## K3As (P6_3/mmc)
HSE06 hybrid DFT results
computed Eg^dir: 0.79 eV

## CaNi2P4 (Fddd)
r2SCAN meta-GGA results
ΔEf: -0.69 eV/atom

## SnAlAgS4 (Imma)
r2SCAN meta-GGA results
net magnetization: 0.00 μB/atom

## Sc2TiS4 (Fd-3m)
r2SCAN meta-GGA results
maximum local magnetic moment: 1.33 μ_B
saturation magnetization: 0.00 T
ferromagnetic stabilization energy relative to the lowest competing magnetic order: -17 meV per magnetic atom

## In9Pd5Co (P31m)
r2SCAN meta-GGA results
density ρ: 9.18 g/cm³
energy relative to competing phases: 38 meV per atom
cohesive energy of the solid: 3.56 eV/atom
electronic density of states at the Fermi level N(EF): 0.29 per eV per atom

## HfInAuF6 (P-42m)
r2SCAN meta-GGA results
density ρ: 6.08 g/cm³
energy relative to competing phases: 173 meV per atom
cohesive energy of the solid: 4.89 eV/atom

## FeLiS2 (R3m)
r2SCANh results
computed Eg^dir: 1.75 eV
density ρ: 2.64 g/cm³
energy relative to competing phases: 118 meV per atom

## CdNaOF (P4/mmm)
r2SCAN+rVV10 results
net magnetization: 0.00 μB/atom

## Ru5Co2 (C2/m)
r2SCAN meta-GGA results
computed band-gap energy: 0.00 eV

## Ga2PtCoO6 (Ibca)
HSE06 hybrid DFT results
maximum local magnetic moment: 2.58 μ_B
saturation magnetization: 0.00 T
ferromagnetic stabilization energy relative to the lowest competing magnetic order: -2 meV per magnetic atom

## VNiB (F-43m)
r2SCAN meta-GGA results
remark: the magnetic order is undecided
maximum local magnetic moment: 0.13 μ_B
saturation magnetization: 0.07 T
unsigned degree of spin polarisation at EF: 76 %
ferromagnetic stabilization energy relative to the lowest competing magnetic order: 0.0 meV per magnetic atom

## La2Sr2O5 (R-3m)
r2SCAN meta-GGA results
computed band-gap energy: 4.05 eV

## Cs2Te (Fm-3m)
r2SCAN+rVV10, at 300 K with vibrations results
phonon-corrected volume V at 300 K from the r2SCAN meta-GGA: 59.23 Å^3/atom

## RhLi4H4 (I4/m)
r2SCAN meta-GGA results
ΔEf: -0.46 eV/atom

## Pa2ScYO8 (P4/mmm)
r2SCAN meta-GGA results
net magnetization: 0.00 μB/atom

## NiPo (P4/nmm)
r2SCAN+rVV10 results
maximum local magnetic moment: 0.43 μ_B
saturation magnetization: 0.00 T
unsigned degree of spin polarisation at EF: 0.00 %
ferromagnetic stabilization energy relative to the lowest competing magnetic order: -8 meV per magnetic atom

## Al2AgMn (P4/mmm)
r2SCAN meta-GGA results
density ρ: 5.99 g/cm³
energy relative to competing phases: 25 meV per atom
electronic density of states at the Fermi level N(EF): 0.25 per eV per atom

## AlSc2N3 (P3m1), NSP calculation
r2SCAN meta-GGA results
density ρ: 3.95 g/cm³
cohesive energy of the solid: 6.25 eV/atom
electronic density of states at the Fermi level N(EF): 0.134 per eV per atom

## MoCuO4 (I4_1md)
r2SCAN+U results
remark: not an altermagnet
transport spin polarization for the optimal current direction: 0.00 %
maximum altermagnetic splitting ΔE_max: 0.00 eV
average altermagnetic spin splitting: 0.000 eV

## In2FeSiSe6 (P2_12_12)
r2SCAN+rVV10 results
ΔEf: -0.55 eV/atom

## Fe5CrTi6N2 (R-3m)
r2SCAN meta-GGA results
bulk modulus B0: 170 GPa

## CrCaO3 (P4/mbm)
r2SCAN+U results
ΔEf: -2.62 eV/atom

## FeSrSi2O6 (P-1)
r2SCAN+U results
computed Eg^dir: 3.23 eV

## CaMgCoSnS4 (Pm)
r2SCAN meta-GGA results
maximum local magnetic moment: 2.33 μ_B
ferromagnetic stabilization energy relative to the lowest competing magnetic order: -150 meV per magnetic atom